When Cl2Cs2F3Zn (Cmmm) is calculated with HSE03 (remark: doubtful: the cell and its end members may not have kept one structure), the ΔH_mix relative to Cs2ZnF5 (P4/mmm) and Cs2ZnCl5 (P4/mmm) is -77.92 meV per atom.